First-principles data

Compound  Symmetry  Theory  Result
monoclinic TbPm₂K₃Te₆  #12  r2SCAN+rVV10  electron mass (along b) 0.41 m_e; electron mass (along a) 0.41 m_e; electron mass (normal to the ab plane) 0.72 m_e
orthorhombic CrLi₅I₈  #65  r2SCAN+U+rVV10  electron mass (along a) 1.6 m_e; electron mass (along c) 1.7 m_e; electron mass (along b) 15 m_e